{"compound": "Ga3AlAs4", "space_group": "R3m", "system": "Pb substituting for Al (site 2 of 2), 1 in 6", "method": "HSE12s", "calculated energy gap between occupied and unoccupied states [eV]": 0.000}
{"compound": "ordered Cd0.5Hg0.5Se", "space_group": "#156", "method": "r²SCAN", "calculated energy gap between occupied and unoccupied states [eV]": 0.067}
{"compound": "nickel tungsten oxide NiWO4", "space_group": "#13", "system": "As_W defect, dopant: As, 25%", "method": "PBEsol", "remark": "not the ground state", "calculated energy gap between occupied and unoccupied states [eV]": 0.000}
{"compound": "Ga9NAs8", "space_group": "#157", "system": "V_Ga (q = 0) defect (site 4 of 4), 36-atom simulation cell", "method": "LDA", "calculated energy gap between occupied and unoccupied states [eV]": 0.000}
{"compound": "ordered HgGeP1.5As0.5", "space_group": "#5", "system": "N_P defect (site 2 of 2), substitution level 1/12", "method": "LDA", "calculated energy gap between occupied and unoccupied states [eV]": 0.164}
{"compound": "BaCuBi intermetallic", "space_group": "#194", "system": "Ge_Bi defect, substitution level 1/8", "method": "HSE06", "calculated energy gap between occupied and unoccupied states [eV]": 0.000}
{"compound": "potassium iron titanium oxide KFeTi2O6", "space_group": "#15", "system": "F_O defect (site 3 of 3), substitution level 1/24", "method": "HISS", "remark": "not the ground state", "calculated energy gap between occupied and unoccupied states [eV]": 2.346, "total spin moment m_s of the cell [μ_B]": 19, "maximum local spin moment [μ_B]": 4.030}
{"compound": "tungsten molybdenum telluride W2MoTe6", "space_group": "#156", "system": "V_Te (q = 0) defect (site 6 of 6), 36-atom simulation cell", "method": "HSE06", "remark": "doubtful: the k-mesh, or the interpolation on it, may be too coarse", "calculated energy gap between occupied and unoccupied states [eV]": 0.070}
{"compound": "Ga3AlN3P", "space_group": "#6", "method": "PBEsol+D3", "calculated energy gap between occupied and unoccupied states [eV]": 0.000}
{"compound": "ordered Cd0.2Hg0.4Zn0.4S", "space_group": "#160", "system": "In_Cd defect, substitution level 1/4", "method": "LDA", "calculated energy gap between occupied and unoccupied states [eV]": 0.000}
{"compound": "yttrium scandium nitride YSc5N6", "space_group": "#123", "system": "V_Sc (q = 0) defect (site 2 of 3), 48-atom simulation cell", "method": "AM05", "calculated energy gap between occupied and unoccupied states [eV]": 0.000}
{"compound": "bismuth telluride Bi8Te3", "space_group": "#12", "system": "Fe_Bi defect (site 4 of 4), substitution level 1/24", "method": "r²SCAN+rVV10", "remark": "doubtful: the moment doesn't fit the electron count, so bands are partly filled on this k-mesh", "calculated energy gap between occupied and unoccupied states [eV]": 0.000}
{"compound": "BeHfSi", "space_group": "P63/mmc", "system": "Ge substituting for Si, 1 in 24", "method": "PBEsol", "calculated energy gap between occupied and unoccupied states [eV]": 0.000}
{"compound": "strontium zinc arsenide Sr2Zn2As3", "space_group": "#12", "system": "Al_Zn defect (site 1 of 2), substitution level 1/12", "method": "AM05", "calculated energy gap between occupied and unoccupied states [eV]": 0.000}
{"compound": "ZrSnS2Te2", "space_group": "#8", "method": "PBEsol", "calculated energy gap between occupied and unoccupied states [eV]": 0.000}
{"compound": "In4Ga3As3Sb4", "space_group": "#1", "system": "Se_As defect (next to 4 In), substitution level 1/6", "method": "PBEsol", "calculated energy gap between occupied and unoccupied states [eV]": 0.000}